Relaxed structures from a DFT study of an O vacancy near the interface of amorphous La2O3 on amorphous HfO2

They can include metastable forms and reference structures, such as a clean host or a free molecule. Learned potentials proposed many of the starting structures, and made any amorphous part.

A periodic cell (Hf80La72O267, charge +2), relaxed in HSE06:
419
Lattice="11 11 0 -11 11 0 0 0 24.8596" pbc="T T T"
La -9.039 9.12 0.133
La 2.016 9.154 0.137
La 1.226 4.689 0.339
O 4.445 6.124 0.337
O 8.32 13.268 0.311
O 4.422 17.154 0.273
Hf -1.307 7.14 0.36
O -2.708 13.127 0.392
La 1.257 15.589 0.36
Hf -1.3 17.993 0.403
O 0.595 7.405 0.893
La -3.444 10.533 0.901
O -10.225 10.832 0.855
O 0.751 10.808 0.895
O 0.602 18.295 0.903
La 7.737 10.529 1.084
La -6.635 12.92 1.126
La 4.427 12.939 1.086
La -3.391 4.394 1.43
O 0.34 3.015 1.498
O -2.166 8.518 1.451
O 0.346 13.948 1.517
La -3.416 15.276 1.537
O -2.126 19.407 1.458
O -5.125 8.589 1.552
O -1.462 5.622 1.69
O 5.927 8.51 1.658
O -1.472 16.522 1.749
O -8.128 8.514 2.088
O 2.917 8.558 2.087
O -4.994 11.596 2.285
O 6.05 11.612 2.265
O 3.694 14.788 2.32
O 3.747 3.756 2.398
La 4.014 16.979 2.799
La 0.714 0.772 2.95
La 4.041 5.946 2.883
O 9.315 11.253 2.94
O -4.64 5.739 3.024
La 0.807 11.761 2.993
O -7.782 11.792 3.127
O 3.302 11.832 3.129
O -4.621 16.65 3.086
La -6.453 9.771 3.218
La 4.59 9.764 3.25
La -3.299 7.72 3.425
La 0.821 7.955 3.356
La 0.788 18.927 3.374
O -2.852 3.539 3.528
O -1.451 11.177 3.498
La -3.323 18.645 3.458
O -2.837 14.431 3.596
La -0.369 4.275 3.677
O 1.587 5.854 3.732
La -0.375 15.213 3.712
O 1.566 16.842 3.79
La -3.425 12.199 4.035
La 7.587 12.325 4
O 0.955 2.546 4.515
O -1.257 7.86 4.464
O -4.448 9.368 4.493
O 6.613 9.354 4.531
O 1.153 9.995 4.491
O 1.023 13.554 4.544
La -7.54 13.711 4.543
La 3.481 13.765 4.518
O -1.283 18.853 4.484
O 0.962 21.024 4.467
O 3.9 8.173 5.011
O -7.214 8.296 5.042
O 4.268 15.974 4.974
O 4.258 4.893 5.061
La -4.43 4.577 5.205
O -5.232 13.235 5.274
O 5.784 13.321 5.263
La -4.431 15.479 5.316
La -1.092 10.073 5.697
O -3.686 6.678 5.804
La 9.843 10.008 5.752
O -3.674 17.624 5.83
O -0.922 4.384 5.852
O -0.912 15.347 5.886
O 8.495 11.887 6.119
La -8.386 10.398 6.221
La 2.679 10.463 6.243
O -2.595 11.818 6.204
La 2.613 6.388 6.338
La 2.593 17.367 6.316
O 0.684 7.623 6.533
La -5.355 8.246 6.538
O 0.673 18.634 6.514
La -1.394 6.565 6.613
La 5.69 8.224 6.554
La -1.391 17.52 6.627
O -8.186 12.909 6.731
O 2.878 12.947 6.735
La 0.515 2.63 6.886
La 0.555 13.62 6.917
O -5.962 10.456 7.126
O 5.095 10.463 7.127
O -10.453 10.798 7.188
O 0.606 10.872 7.175
La -4.467 12.227 7.417
La 6.581 12.229 7.383
O 1.697 4.528 7.64
O -1.844 8.815 7.67
O 1.7 15.543 7.657
O -1.877 19.802 7.652
O 3.058 8.733 7.837
O 4.308 5.848 7.902
O -7.963 8.699 7.868
O -4.537 14.546 7.934
O 4.328 16.844 7.862
O 6.458 14.471 8.05
La -7.104 14.511 8.252
La 3.933 14.506 8.277
La 0.649 8.85 8.537
La 0.642 19.813 8.556
O -1.377 5.948 8.898
O -1.387 16.946 8.915
O 5.911 8.147 9.109
O -5.093 8.164 9.082
O 0.491 2.378 9.292
O 0.479 13.381 9.315
La -6.663 9.987 9.368
La 4.351 9.976 9.37
O -3.584 11.278 9.529
O 7.433 11.268 9.48
La -3.276 4.812 9.565
O -6.539 12.382 9.562
O 4.443 12.365 9.57
La -3.289 15.798 9.572
La -2.952 9.002 9.655
La 8.038 8.999 9.686
La 0.578 4.93 9.869
La 0.574 15.92 9.89
La 3.959 17.662 9.934
La 3.964 6.649 9.973
O 1.698 7.102 10.006
O -8.923 10.334 10.018
O 2.095 10.326 10.024
O 1.688 18.082 10.02
La -1.299 12.014 10.207
La 9.719 12.016 10.168
O 2.884 4.059 10.348
O -0.761 9.64 10.382
O 2.871 15.036 10.358
O -0.772 20.642 10.373
O -1.876 3.371 10.543
O -1.918 14.348 10.558
La -8.863 12.457 10.664
La 2.13 12.451 10.675
O -5.124 15.094 11.128
O 5.866 15.125 11.097
La -4.882 12.79 11.3
La 6.103 12.819 11.257
O -7.09 8.602 11.54
O 3.927 8.606 11.574
O -3.119 5.9 11.779
La 1.322 8.857 11.757
O -3.127 16.891 11.787
La 1.312 19.858 11.758
O -2.656 12.188 12.148
O 8.33 12.189 12.085
O 0.085 1.381 12.173
O 0.086 12.387 12.205
O 4.417 5.915 12.328
O -3.363 9.537 12.324
O 7.628 9.513 12.296
O 4.407 16.924 12.303
O 0.923 4.67 12.389
O -0.213 7.137 12.367
O -7.171 12.679 12.367
O 3.817 12.687 12.369
O 0.901 15.675 12.403
O -0.226 18.146 12.378
La 3.139 3.952 12.731
La 3.122 14.962 12.725
La -1.426 3.283 12.84
Hf -4.662 5.155 12.792
Hf -4.654 16.139 12.819
La -1.42 14.268 12.876
La -2.328 7.683 13.09
La -2.348 18.652 13.106
O -8.979 10.721 13.222
O 2.011 10.706 13.247
Hf -6.769 7.724 13.295
Hf 4.244 7.719 13.328
O 7.165 14.317 13.307
O -3.813 14.318 13.364
O 6.004 11.773 13.541
O 2.233 18.481 13.546
O 2.245 7.474 13.552
Hf -2.986 10.97 13.623
Hf 8.006 10.976 13.557
O -4.992 11.784 13.597
O -4.772 7.194 13.652
O 6.231 7.173 13.687
Hf 0.752 6.172 13.78
Hf 0.731 17.18 13.8
Hf -7.145 11.4 13.99
Hf 3.84 11.37 13.967
Hf 0.389 0.598 14.062
O -1.147 9.92 14.105
O 9.832 9.897 14.081
Hf 0.375 11.601 14.1
O -6.598 9.461 14.401
O 4.424 9.457 14.439
O 5.183 15.361 14.447
O -1.448 1.532 14.473
O -5.78 15.388 14.492
O 1.309 2.273 14.607
O -1.422 12.556 14.557
O 1.351 13.267 14.626
O -0.413 4.597 14.719
O -0.41 15.588 14.74
O 2.387 5.002 14.868
O -3.084 5.886 14.872
Hf 6.261 13.451 14.911
O 2.375 16.035 14.867
O -3.079 16.872 14.906
O -0.643 7.296 15.031
Hf -4.718 13.462 14.97
O -0.677 18.268 15.034
O 4.206 12.932 15.096
O -6.802 13.002 15.087
O -3.344 8.99 15.427
O -6.547 7.078 15.456
O 4.447 7.072 15.49
O 7.674 8.918 15.488
O 7.463 11.714 15.623
Hf -4.454 7.157 15.715
O -3.51 11.776 15.671
Hf 6.525 7.096 15.763
O -8.267 10.892 15.902
Hf 1.128 14.699 15.949
O -2.984 3.244 15.975
Hf 1.103 3.7 15.95
O 2.761 10.857 15.955
Hf -1.26 19.963 16.004
Hf 4.102 4.862 16.12
Hf -1.522 5.631 16.125
Hf -1.257 9.016 16.067
O 10.98 10.998 16.137
O -2.946 14.313 16.09
Hf 4.106 15.911 16.091
O -0.003 11.011 16.176
Hf -1.574 16.483 16.194
Hf -7.033 9.111 16.39
Hf 3.971 9.112 16.438
O -5.871 11.022 16.487
Hf 9.238 12.489 16.535
O 5.155 10.997 16.582
Hf -1.719 12.462 16.666
O 5.45 14.043 16.84
O 2.877 3.401 16.866
O 0.456 5.657 16.904
O -5.556 14.021 16.895
O 2.916 14.441 16.851
O 0.416 16.686 16.922
Hf 6.862 10.219 17.045
Hf -4.161 10.267 17.047
O -2.23 7.314 17.08
O -2.209 18.223 17.147
O -0.295 2.815 17.184
O -5.071 5.602 17.169
O 2.265 8.378 17.245
O -5.238 8.46 17.202
Hf -7.219 12.523 17.184
Hf 3.792 12.533 17.176
O -0.299 13.904 17.173
O -5.077 16.563 17.208
O 2.242 19.38 17.164
O 5.769 8.434 17.254
O -2.163 10.45 17.44
O 8.861 10.516 17.432
Hf -9.52 10.351 17.505
O 3.354 6.014 17.643
Hf 1.478 10.366 17.575
O 3.348 17.059 17.634
O -0.121 8.986 17.747
Hf 7.123 14.736 17.746
O -0.134 19.947 17.693
O -2.238 4.962 17.941
Hf -3.885 14.665 17.881
O 1.874 12.387 18.049
O -9.161 12.344 18.098
O -2.232 15.893 18.082
O -7.506 10.313 18.244
O -3.08 12.82 18.219
O 8.013 12.942 18.188
Hf 1.468 6.619 18.317
O 3.522 10.321 18.345
Hf 1.461 17.63 18.308
Hf -6.139 6.274 18.947
O 1.456 4.481 19.025
Hf 4.828 6.242 18.977
O -4.766 10.312 18.992
O 6.377 10.3 19.043
O 1.42 15.527 19.019
O -0.851 12.028 19.137
O 4.681 12.698 19.137
Hf 0.605 2.651 19.188
Hf -2.09 6.542 19.191
Hf 9.912 9.979 19.202
O -6.392 12.675 19.159
Hf 0.587 13.629 19.17
Hf -2.097 17.54 19.204
O -2.49 8.514 19.29
O 8.492 8.569 19.327
Hf -1.098 9.999 19.353
O -0.981 0.995 19.51
O -10.07 10.202 19.529
O -4.143 6.564 19.602
O -0.117 6.977 19.643
O 0.991 10.291 19.594
O -4.132 17.514 19.594
O 7.022 14.604 19.766
O 4.451 15.579 19.814
O -0.142 18.066 19.754
O 4.481 4.551 19.854
O -3.959 14.4 19.883
Hf -6.568 10.774 19.955
Hf 4.579 10.82 19.962
O 2.749 6.626 20.09
O 4.792 7.92 20.148
O -6.23 7.954 20.073
O 2.697 17.655 20.086
Hf -4.311 8.648 20.162
Hf 6.681 8.556 20.199
O -1.026 3.512 20.255
Hf 8.487 13.18 20.263
O -1.045 14.248 20.341
Hf -2.558 12.823 20.355
Hf 2.46 4.673 20.844
O -2.518 10.729 20.79
O 1.768 13.597 20.829
Hf -5.723 13.819 20.808
Hf 5.315 13.889 20.759
Hf 2.476 15.671 20.8
O 1.703 2.62 20.875
O -7.936 9.68 21.155
O -1.911 5.93 21.294
O -0.598 9.149 21.286
O 3.298 9.7 21.274
O -1.911 16.804 21.315
O -1.02 20.703 21.296
O -5.32 9.935 21.407
O 0.686 5.25 21.515
Hf 1.325 9.944 21.489
Hf -9.894 9.996 21.486
O 5.951 9.996 21.453
O 6.86 12.718 21.467
O 0.659 16.102 21.513
O -6.875 12.055 21.668
O 4.254 12.083 21.668
O -4.279 12.654 21.654
Hf -7.415 7.685 21.815
O 7.598 7.862 21.82
O -3.446 7.974 21.826
Hf -0.154 7.05 21.939
Hf 3.651 7.617 21.914
O -7.253 14.495 22.036
O 3.768 14.514 21.997
Hf -0.131 17.845 21.962
Hf -0.828 4.09 22.311
Hf -0.876 14.931 22.307
O -4.862 15.192 22.339
O 6.156 15.232 22.278
O -1.846 2.247 22.351
O 1.596 8.12 22.432
O -1.898 13.125 22.434
O 1.411 19.168 22.363
Hf -3.628 5.972 22.5
Hf -2.392 9.562 22.542
Hf -3.62 16.869 22.543
O 3.021 5.824 22.614
O 2.98 16.87 22.56
O 5.417 6.642 22.74
O -5.623 6.678 22.666
O 1.149 11.43 22.694
O -9.891 11.472 22.713
Hf 8.553 9.383 22.808
Hf -8.493 13.01 22.842
Hf 2.533 13.005 22.803
Hf -6.013 10.707 23.136
Hf 5.037 10.674 23.147
O 0.671 3.152 23.4
O -2.577 4.429 23.393
O -1.279 8.069 23.374
O 0.675 14.058 23.392
O -2.576 15.331 23.446
O -1.205 19.012 23.402
Hf -3.729 13.522 23.524
Hf 7.31 13.576 23.462
O -6.929 8.808 23.634
Hf 4.531 15.78 23.588
Hf 4.532 4.737 23.654
O -0.348 5.758 23.673
O 4.166 8.771 23.698
O -0.352 16.654 23.684
O -4.331 9.441 23.831
O 6.731 9.373 23.937
O -1.925 10.706 24.002
O 9.074 10.743 24.049
O -7.618 11.584 24.142
O 3.425 11.572 24.126
O 6.129 11.986 24.11
O -4.944 11.968 24.222
O 3.112 14.373 24.34
O 3.095 3.381 24.395
O -3.59 6.627 24.447
O -3.534 17.577 24.473
La -0.498 1.447 24.591
Hf -5.325 7.746 24.634
La -0.498 12.373 24.601
Hf 5.723 7.694 24.729
O 5.881 14.636 24.735
O -5.121 14.599 24.803

A periodic cell (Hf80La72O267, charge +1, net moment 1 μB), relaxed in HSE06:
419
Lattice="11 11 0 -11 11 0 0 0 24.8596" pbc="T T T"
La -9.03 9.165 0.114
La 1.977 9.165 0.127
La 1.204 4.681 0.324
O 4.419 6.133 0.332
O 8.297 13.197 0.347
La 1.218 15.671 0.301
O 4.438 17.15 0.296
Hf -1.321 7.127 0.36
O -2.707 13.16 0.38
Hf -1.323 18.084 0.38
O 0.584 7.395 0.892
La -3.412 10.537 0.904
La 7.618 10.535 0.944
O -10.294 10.83 0.868
O 0.732 10.843 0.879
O 0.585 18.368 0.882
La -6.604 12.927 1.118
La 4.404 12.937 1.094
O -2.153 19.5 1.444
O 0.328 3.003 1.494
La -3.397 4.366 1.459
O -2.159 8.516 1.454
O 0.338 14.015 1.491
La -3.402 15.333 1.498
O -5.102 8.58 1.57
O 5.908 8.558 1.615
O -1.472 5.611 1.698
O -1.482 16.601 1.733
O -8.115 8.565 2.061
O 2.896 8.571 2.073
O -4.966 11.591 2.279
O 6.041 11.594 2.255
O -7.204 14.758 2.4
O 3.8 14.768 2.371
La 4.044 16.966 2.832
La 4.041 5.955 2.868
La 0.778 0.778 2.968
O -4.609 5.72 3.047
La 0.797 11.778 2.981
O -7.732 11.813 3.133
O 3.289 11.83 3.122
O -4.61 16.698 3.067
La -6.43 9.77 3.222
La 4.572 9.77 3.238
La 0.819 18.947 3.35
La -3.291 7.709 3.428
La 0.825 7.951 3.356
O 9.498 11.179 3.397
La -3.3 18.691 3.436
O -2.835 3.493 3.533
O -1.458 11.186 3.466
O -2.829 14.47 3.564
La -0.363 4.257 3.679
O 1.596 5.847 3.717
La -0.356 15.253 3.684
O 1.603 16.851 3.73
La -3.404 12.239 4.015
La 7.594 12.268 4.003
O 1.007 2.568 4.523
O -1.25 7.859 4.465
O -4.416 9.369 4.506
O 6.593 9.369 4.517
O -9.904 10.008 4.466
O 1.134 10.008 4.478
O 1.024 13.576 4.526
La -7.505 13.736 4.545
La 3.499 13.752 4.532
O -1.255 18.853 4.462
O 4.282 4.928 5.047
O -7.147 8.233 5.013
O 3.876 8.204 5.013
O 4.289 15.948 5.013
La -4.403 4.54 5.237
O -5.2 13.267 5.269
O 5.801 13.287 5.262
La -4.405 15.516 5.272
La -1.099 10.075 5.686
La 9.882 10.069 5.67
O -3.669 6.661 5.811
O -3.668 17.653 5.814
O -0.918 4.376 5.852
O -0.903 15.375 5.861
La -8.341 10.436 6.218
La 2.669 10.451 6.238
O -2.561 11.854 6.187
O 8.449 11.872 6.164
La 2.626 6.391 6.347
La 2.618 17.386 6.324
O 0.694 7.622 6.526
La -5.32 8.245 6.532
La 5.691 8.243 6.538
O 0.692 18.622 6.517
La -1.382 6.559 6.613
La -1.384 17.555 6.617
O -8.144 12.927 6.74
O 2.869 12.937 6.737
La 0.543 2.631 6.891
La 0.549 13.637 6.898
O -5.925 10.463 7.122
O 5.079 10.463 7.126
O -10.416 10.85 7.155
O 0.599 10.857 7.172
La -4.438 12.236 7.407
La 6.566 12.236 7.393
O 1.704 4.534 7.647
O 1.709 15.538 7.648
O -1.856 19.815 7.646
O -1.849 8.815 7.659
O -7.948 8.72 7.839
O 3.056 8.72 7.843
O 4.316 5.845 7.909
O 4.322 16.849 7.883
O -4.536 14.533 7.971
O 6.464 14.514 8.001
La -7.082 14.511 8.272
La 3.926 14.513 8.27
La 0.649 8.847 8.536
La 0.647 19.854 8.522
O -1.376 5.953 8.902
O -1.387 16.942 8.905
O -5.086 8.159 9.089
O 5.917 8.158 9.097
O 0.494 2.379 9.297
O 0.479 13.385 9.304
La -6.649 9.986 9.36
La 4.353 9.977 9.369
O -3.571 11.273 9.516
O 7.428 11.276 9.495
La -3.277 4.814 9.565
O -6.538 12.376 9.571
O 4.447 12.371 9.569
La -3.287 15.805 9.574
La -2.946 8.997 9.658
La 8.053 9.004 9.655
La 0.579 4.925 9.878
La 0.576 15.932 9.879
La 3.964 17.661 9.949
La 3.966 6.653 9.975
O 1.697 7.098 10.011
O -8.908 10.335 10.009
O 2.094 10.327 10.022
O 1.691 18.099 10.001
La -1.295 12.015 10.197
La 9.711 12.024 10.173
O 2.882 4.054 10.358
O -0.757 9.639 10.377
O 2.874 15.046 10.355
O -0.757 20.653 10.36
O -1.874 3.377 10.545
O -1.914 14.348 10.556
La -8.862 12.452 10.674
La 2.13 12.454 10.665
O -5.124 15.097 11.132
O 5.873 15.114 11.102
La -4.882 12.796 11.299
La 6.101 12.809 11.273
O -7.084 8.599 11.545
O 3.923 8.601 11.57
La 1.314 19.853 11.741
O -3.131 5.909 11.773
La 1.32 8.853 11.759
O -3.13 16.897 11.782
O -2.658 12.183 12.137
O 8.329 12.192 12.095
O 0.083 1.377 12.178
O 0.085 12.379 12.198
O 4.419 5.914 12.329
O -3.361 9.532 12.32
O 7.634 9.523 12.297
O 4.408 16.916 12.309
O 0.917 4.668 12.395
O -0.217 7.137 12.374
O -7.173 12.68 12.371
O 3.812 12.681 12.369
O 0.905 15.677 12.392
O -0.226 18.145 12.366
La 3.139 3.952 12.739
La 3.12 14.957 12.73
La -1.421 3.274 12.85
Hf -4.659 5.151 12.8
Hf -4.65 16.143 12.827
La -1.421 14.26 12.868
La -2.335 7.677 13.097
La -2.348 18.662 13.097
O -8.981 10.718 13.217
O 2.009 10.703 13.243
Hf -6.771 7.72 13.303
Hf 4.241 7.717 13.328
O 7.17 14.317 13.321
O -3.819 14.31 13.357
O 2.229 18.479 13.539
O 2.24 7.468 13.552
Hf -2.984 10.97 13.616
Hf 8.007 10.975 13.57
O -4.995 11.775 13.59
O 6.001 11.773 13.555
O -4.776 7.19 13.66
O 6.23 7.183 13.683
Hf 0.744 6.168 13.79
Hf 0.726 17.181 13.792
Hf -7.149 11.39 13.989
Hf 3.836 11.374 13.978
Hf 0.386 0.589 14.071
O -1.152 9.907 14.109
O 9.831 9.893 14.092
Hf 0.377 11.596 14.1
O -6.604 9.453 14.41
O 4.409 9.455 14.433
O -1.451 1.523 14.479
O -1.429 12.544 14.544
O -5.793 15.377 14.484
O 5.189 15.364 14.458
O 1.303 2.267 14.617
O 1.343 13.267 14.615
O -0.418 4.584 14.723
O -0.414 15.581 14.719
O 2.377 5.002 14.873
O -3.092 5.873 14.865
Hf 6.263 13.454 14.927
O 2.374 16.031 14.862
O -3.097 16.85 14.868
O -0.659 7.277 15.036
Hf -4.725 13.455 14.963
O -0.688 18.262 15.025
O 4.199 12.949 15.092
O -6.81 12.987 15.086
O -3.348 8.971 15.435
O -6.555 7.066 15.459
O 4.449 7.066 15.485
O 7.66 8.936 15.47
O 7.461 11.725 15.633
Hf -4.463 7.138 15.726
O -3.516 11.762 15.662
Hf 6.537 7.101 15.76
O -8.275 10.883 15.908
O 2.743 10.863 15.941
Hf 1.122 14.702 15.942
O -2.977 3.249 16.001
Hf 1.101 3.693 15.963
Hf -1.279 19.956 16.025
Hf 4.102 4.869 16.12
Hf -1.547 5.589 16.132
Hf -1.266 8.995 16.067
O 10.972 11.002 16.144
O -2.958 14.297 16.071
Hf 4.104 15.906 16.099
O -0.014 11.009 16.174
Hf -1.588 16.478 16.162
Hf -7.049 9.106 16.401
Hf 3.959 9.108 16.431
O -5.876 11.016 16.495
O 5.139 10.999 16.555
Hf 9.246 12.465 16.551
Hf -1.728 12.457 16.657
O 2.882 3.405 16.866
O 0.437 5.646 16.905
O -5.561 14.017 16.884
O 5.455 14.025 16.858
O 2.906 14.436 16.85
O 0.407 16.671 16.902
Hf 6.851 10.229 17.045
Hf -4.167 10.253 17.039
O -2.244 7.283 17.082
O -2.261 18.208 17.092
O -0.3 2.811 17.192
O -5.075 5.586 17.178
O 2.246 8.373 17.223
O 5.761 8.436 17.241
O -5.248 8.45 17.202
Hf -7.23 12.517 17.181
Hf 3.782 12.529 17.175
O -0.304 13.896 17.16
O -5.08 16.562 17.198
O 2.223 19.377 17.164
O -2.17 10.449 17.438
O 8.848 10.505 17.445
Hf -9.541 10.344 17.521
O 3.349 6.019 17.643
Hf 1.464 10.359 17.569
O 3.347 17.052 17.635
O -0.136 8.978 17.747
O -0.162 19.957 17.711
Hf 7.13 14.696 17.79
Hf -3.893 14.659 17.867
O -2.245 4.939 17.966
O -2.243 15.883 18.043
O -9.162 12.346 18.09
O 1.865 12.381 18.053
O -3.083 12.821 18.213
O 8.032 12.906 18.208
Hf 1.456 6.604 18.316
O -7.508 10.305 18.256
O 3.5 10.309 18.316
Hf 1.443 17.603 18.31
O 1.439 4.48 19.027
Hf 4.833 6.25 18.978
Hf -6.152 6.259 18.959
O -4.756 10.298 18.988
O 6.31 10.313 19.017
O 1.419 15.529 19.017
O -0.862 12.043 19.145
O 4.649 12.692 19.143
Hf 0.584 2.628 19.199
Hf -2.098 6.532 19.191
O -6.386 12.675 19.154
Hf 0.58 13.635 19.164
Hf -2.117 17.513 19.19
O -2.499 8.508 19.28
O 8.483 8.514 19.26
Hf -1.121 10.008 19.348
Hf 9.896 9.953 19.285
O -0.907 0.974 19.526
O -10.045 10.202 19.535
O -4.144 6.54 19.609
O -0.128 6.962 19.646
O 0.962 10.296 19.59
O -4.147 17.517 19.587
O -0.153 18.018 19.686
O 7.018 14.517 19.801
O 4.444 15.572 19.835
O 4.469 4.556 19.854
Hf -6.541 10.777 19.948
O -3.965 14.412 19.871
Hf 4.524 10.807 19.958
O 2.734 6.631 20.09
O -6.215 7.935 20.094
O 4.795 7.921 20.142
O 2.71 17.651 20.089
Hf -4.309 8.63 20.168
Hf 6.694 8.601 20.174
O -1.058 3.439 20.272
Hf 8.467 13.044 20.313
O -1.049 14.29 20.318
Hf -2.551 12.846 20.357
Hf 2.448 4.671 20.839
O -2.51 10.746 20.799
O 1.737 13.623 20.837
Hf -5.726 13.829 20.801
Hf 5.287 13.87 20.775
Hf 2.443 15.685 20.825
O 1.708 2.614 20.874
O -7.868 9.657 21.167
O 3.228 9.68 21.235
O -1.922 5.9 21.3
O -0.625 9.13 21.273
O -1.938 16.836 21.299
O -0.783 20.307 21.289
O -5.277 9.95 21.41
O 5.828 9.98 21.436
O 0.668 5.233 21.516
Hf 1.276 9.948 21.49
Hf -9.81 9.971 21.476
O 6.797 12.702 21.549
O 0.644 16.209 21.508
O -4.278 12.671 21.647
O -6.872 12.053 21.667
O 4.187 12.078 21.666
Hf -7.398 7.658 21.841
O 7.546 7.872 21.819
O -3.438 7.956 21.827
Hf -0.168 7.038 21.943
Hf 3.63 7.627 21.889
Hf -0.188 17.991 21.935
O -7.258 14.494 22.037
O 3.749 14.513 22.016
Hf -0.856 4.07 22.292
Hf -0.882 15.017 22.276
O -4.868 15.209 22.33
O 6.142 15.23 22.295
O -1.866 2.222 22.375
O 1.568 8.12 22.434
O -1.898 13.181 22.416
O 1.488 19.143 22.399
Hf -3.632 5.953 22.512
Hf -2.405 9.565 22.546
Hf -3.637 16.9 22.546
O 3.005 5.827 22.604
O 2.991 16.853 22.588
O 5.389 6.647 22.743
O -5.616 6.673 22.69
Hf 8.509 9.462 22.66
O -9.891 11.453 22.708
O 1.113 11.452 22.683
Hf -8.497 13.008 22.838
Hf 2.505 13.02 22.81
Hf -6 10.705 23.134
Hf 4.989 10.684 23.134
O 0.658 3.139 23.388
O -2.588 4.398 23.412
O -1.276 8.081 23.385
O 0.66 14.119 23.367
O -2.58 15.367 23.445
O -1.297 19.05 23.39
Hf -3.727 13.547 23.509
Hf 7.289 13.557 23.481
Hf 4.517 4.746 23.643
O -6.9 8.809 23.649
Hf 4.526 15.769 23.609
O -0.371 5.75 23.671
O 4.126 8.788 23.684
O -0.378 16.736 23.663
O -4.311 9.437 23.841
O 6.702 9.388 23.891
O -1.922 10.736 23.982
O 9.025 10.776 23.952
O -7.618 11.575 24.145
O 3.383 11.581 24.123
O -4.935 11.977 24.211
O 6.089 11.967 24.151
O 3.084 3.379 24.395
O 3.092 14.388 24.366
O -3.577 6.62 24.456
O -3.573 17.588 24.489
La -0.508 1.43 24.564
La -0.508 12.425 24.58
Hf -5.313 7.742 24.651
Hf 5.686 7.704 24.704
O -5.125 14.616 24.791
O 5.88 14.617 24.75
